Computed values

Formula & Symmetry & Theory & Remark & Result \\
\hline
Fe$_2$Rh$_5$Ir$_5$ & P-1 & r2SCAN & - & mean Bader effective charge Q$_B$ of Fe 0.81 e; mean Bader effective charge Q$_B$ of Rh -0.06 e; mean Bader effective charge Q$_B$ of Ir -0.26 e \\
MnS2 & Fd-3m & r2SCAN & - & mean Bader effective charge Q$_B$ of Mn 1.35 e; mean Bader effective charge Q$_B$ of S -0.67 e \\
(NO)(BrF$_4$) & I4cm & HSE06 & - & calculated lowest direct bandgap 3.33 eV; calculated electronic band gap E$_g$ with SOC included 3.34 eV \\
Cm$_2$AsS & R-3m & r2SCAN & - & size of the spin moment μ$_S$ per curium atom with spin-orbit interaction included 6.58 μ_B \\
tetragonal Ti₃TcZn₂ & P4/mmm, #123 & r2SCAN & - & CIE L* 78; CIELAB a* -2; b* coordinate in CIELAB colour space 1; C*$_{ab}$ 2 \\
ThZnAsN & R-3m & r2SCAN & - & calculated minimum direct band gap with spin-orbit coupling 1.00 eV \\
Tl$_3$Y$_3$NpS$_8$ & R-3m & r2SCAN+rVV10 & - & m$_n$* parallel to the (001) plane 2.9 mₑ \\
Sc$_2$MgH$_2$ & I4/mmm & r2SCAN & - & EFG tensor eigenvalue V$_{zz}$ for Sc 0.19 ×10²¹ V/m²; EFG asymmetry parameter η at the Sc site 0.00; magnitude of C$_Q$(Sc) 1.03 MHz; highest ν$_{NQR}$(Sc) 0.221 MHz; EFG tensor eigenvalue V$_{zz}$ for Mg 0.32 ×10²¹ V/m²; EFG asymmetry parameter η at the Mg site 0.00 \\
Mg$_2$InGa$_8$ & P4/mmm & r2SCAN & metallic, and in good metals electrons carry most of the heat & K/G 3.91; longitudinal sound velocity v$_L$ 3.59 km s⁻¹; speed of sound (transverse waves) 1.57 km s⁻¹; Debye-averaged speed of sound 1.77 km s⁻¹; Debye temperature θ$_D$ 197 K; glass limit of κ$_{lat}$ 0.52 W/m·K \\
BaNiPtIn2 & P4/nmm & r2SCAN & - & imaginary part of the interband dielectric function at 3 eV 7.9; imaginary part of the interband dielectric function at 5 eV 4.4 \\
Cs$_2$IrH$_4$F$_{10}$ & P2$_1$/c & r2SCAN & - & number of 2p electrons per fluorine atom in filled states 5.6; occupied F 2p band center relative to the valence band maximum -4.47 eV \\
Mg$_2$Ni$_3$In$_2$ & R-3m & r2SCAN & - & DOS at the Fermi level 0.35 per eV per atom \\
Bi$_6$Ti$_3$TeO$_{18}$ & P1 & r2SCAN with spin–orbit coupling & - & spin splitting of the valence band 8 meV; conduction-band spin splitting Δ$_c$ 5 meV; spin-splitting coefficient α$_{CB}$ 0.19 eV Å \\
CsMn2InCl6 & C2/c & r2SCAN+U+rVV10 & - & net magnetic moment μ 0.00 Bohr magnetons per atom \\
IrPtBi4 & P2/m & r2SCAN+rVV10 & - & DOS at the Fermi level 0.60 per eV per atom \\
BiCuO$_2$ & Immm & r2SCAN & - & number of 6s electrons per bismuth atom in filled states 1.8; occupied Bi 6s band center relative to the valence band maximum -9.34 eV; number of 6p electrons per bismuth atom in filled states 1.4; occupied Bi 6p band center relative to the valence band maximum -4.63 eV; number of 3d electrons per copper atom in filled states 9.6; occupied Cu 3d band center relative to the valence band maximum -1.74 eV \\
NaCdPO$_4$ & Pnma & r2SCAN & - & conduction-band density-of-states effective mass 0.45 mₑ; effective density of states in the conduction band at 300 K 7.5e+18 cm⁻³; energy separation to the next conduction band 1.31 eV; hole effective mass m$_h$* 4.2 mₑ; hole density-of-states effective mass 6.8 mₑ; effective DOS N$_v$ (T = 300 K) 4.4e+20 cm⁻³ \\
Sr$_2$Ir$_3$Sb$_4$ & Fmmm & r2SCAN & - & imaginary part of the interband dielectric function at 3 eV 16; imaginary part of the interband dielectric function at 5 eV 7.7 \\
Sr3Ti2RuO9 & P-3m1 & r2SCAN & - & magnetic moment at the Ti site -0.04 μ_B; magnetic moment at the Ru site 1.12 μ_B \\
Y$_2$Pd$_3$AgGa$_4$ & P-4m2 & r2SCAN & - & elastic tensor component C$_{11}$ 116 GPa; elastic tensor component C$_{12}$ 110 GPa; elastic tensor component C$_{13}$ 102 GPa; elastic tensor component C$_{33}$ 145 GPa; elastic tensor component C$_{44}$ 40.4 GPa; elastic tensor component C$_{66}$ 31.8 GPa \\
Ca$_5$Pt$_2$Au$_2$ & Cmce & r2SCAN & - & volume per atom 25.1 Å³ per atom \\
MnNi$_5$Pt$_6$ & Cmmm & r2SCAN & - & minimum nickel–platinum bond distance d$_{min}$ 2.60 Å; minimum manganese–platinum bond distance d$_{min}$ 2.66 Å \\
Hf$_3$Pd$_2$Si$_4$ & C2/m & r2SCAN & - & product of resistivity and electron mean free path along the least favourable axis 28.3 ×10⁻¹⁶ Ω m² \\
RbLiBrCl & Cmcm & r2SCAN+rVV10 shifted to the HSE06 gap & - & refractive index n$_a$ at 589 nm 1.66; refractive index at 589 nm for light polarized along b 1.66; c-axis refractive index at 589 nm 1.65 \\
Ba8PdAu4 & R-3m & r2SCAN & - & unscreened intraband plasma energy 1.90 eV; minimum principal-axis bare plasma energy ħω_p,min 1.82 eV; lowest plasmon energy 3.02 eV; width of the transparent region above the plasmon frequency 0.00 eV; LSPR quality factor −ε′/ε″ (λ = 633 nm) 0.75; opaque-surface solar absorptance α$_{sol}$ 43 % \\
Zr$_5$FeSn$_3$ & P6$_3$/mcm & r2SCAN & - & free-carrier plasma frequency 2.66 eV; Fermi velocity v$_F$ (rms) 3.16 ×10⁵ m/s; interconnect figure of merit ρλ 23.9 ×10⁻¹⁶ Ω m²; minimum plasma frequency 1.82 eV; ω$_p$,max 3.81 eV; best-axis ρλ 12.5 ×10⁻¹⁶ Ω m² \\
Ba2BiMgO6 & Fm-3m & r2SCAN & - & EFG tensor eigenvalue V$_{zz}$ for Ba 0.00 ×10²¹ V/m²; EFG tensor eigenvalue V$_{zz}$ for Bi 0.00 ×10²¹ V/m²; EFG tensor eigenvalue V$_{zz}$ for Mg 0.00 ×10²¹ V/m²; EFG tensor eigenvalue V$_{zz}$ for O 7.18 ×10²¹ V/m²; EFG asymmetry parameter η at the O site 0.00; magnitude of C$_Q$(O) 4.45 MHz \\
Pd$_6$SnTeS & I4mm & r2SCAN & - & elastic tensor component C$_{11}$ 158 GPa; elastic tensor component C$_{12}$ 102 GPa; elastic tensor component C$_{13}$ 95.9 GPa; elastic tensor component C$_{33}$ 150 GPa; elastic tensor component C$_{44}$ 32.3 GPa; elastic tensor component C$_{66}$ 41.0 GPa \\
La$_3$Ag$_2$Zn$_2$Si$_4$ & Immm & r2SCAN & - & R at λ = 450 nm 48 %; R at λ = 550 nm 45 %; R at λ = 633 nm 46 %; R at λ = 650 nm 46 % \\
HfIr$_2$Pd & P4/mmm & r2SCAN & - & imaginary part of the interband dielectric function at 0.5 eV 28; imaginary part of the interband dielectric function at 0.75 eV 45; imaginary part of the interband dielectric function at 1 eV 39; imaginary part of the interband dielectric function at 1.25 eV 24; imaginary part of the interband dielectric function at 1.5 eV 25; imaginary part of the interband dielectric function at 2 eV 17 \\
ZnCoSi2O6 & C2/c & HSE06 & - & size of the largest magnetic moment inside any cobalt atomic sphere 2.63 μ_B \\
La$_5$Cu$_2$Bi & I4/mcm & r2SCAN & - & product of resistivity and electron mean free path along the least favourable axis 28.0 ×10⁻¹⁶ Ω m²; current spin polarization -9 % \\